Simulation summary

[r²SCAN (VASP)] Ru [Fm-3m, #225], Ru vacancy at the intrinsic stacking fault on (111) (remark: not checked against measurements): E_seg at the site nearest the fault plane, negative for binding = 0.037 eV, ΔE_seg (most favorable site near the fault, negative = segregation favored) = -0.088 eV